Simulation summary

Ti3SeS2 (Cm), (010) surface, 8.2 Å film
functional: GGA-PBEsol
surface formation energy: 1.8 J/m2

CaSi2 (calcium disilicide) (P4332, #212), neutral Ca vacancy (VCa), 24-atom simulation cell
functional: HSEsol
highest spin magnetic moment among all atomic sites: 0.000 Bohr magnetons

Bi1 Ge1 Sb3 Se7 (P3m1, #156), neutral antisite Se on the Sb sublattice (SeSb) (site 3 of 3), relative to the pure elements, supercell of 36 atoms
functional: PET-OMat-S (machine-learned potential)
remark: doubtful: it includes the strain energy of another functional's geometry
E_f: 1.4 eV

S3 Se1 W2 (Cm, #8), freestanding sheet, 1-layer
functional: rev-vdW-DF2
CBM depth below vacuum: 3.7 eV